Task: estimate the HSE06 ΔSCF on r2SCAN geometries result for an In atom (neighbours O at 2.05, 2.07, 2.08, 2.20 and 2.29 Å; nearest metal Zn at 3.15 Å; 2.67 Å from the defect) at interstitial H (charge +1; as a hydroxyl; nearest metals In at 2.5 Å, In at 2.7 Å, In at 2.7 Å, Zn at 2.7 Å and Ga at 2.7 Å) in amorphous InGaZnO4 (cooled at 3 K/ps) (remark: not checked against measurements; a learned potential made the glass; without the cell's charged background, about 0.2 eV higher per unit of positive charge).
Answer: ΔBE(In 3d) relative to the In mean in the defect-free film 0.47 eV

Task: estimate the r2SCAN ΔSCF result for H at an interstitial site neighboring a substitutional C impurity at the O site (H_{i}–C_{O}) in bixbyite In2O3 (charge +1, atom: In with 1 C at 2.09 Å and 5 O at 2.11 to 2.57 Å, 2.1 Å from the defect) (remark: such values missed their lab check, which had only other elements).
Answer: In 3d core-level shift relative to the same site in the perfect crystal 0.02 eV, In 3d core-level binding energy shift relative to the average over In sites in the perfect crystal 0.04 eV, initial-state contribution to the In 3d core-level shift relative to the same site in the perfect crystal 0.28 eV and ΔEB(In 3d) due to final-state effects (vs. the same site in the pristine host) -0.26 eV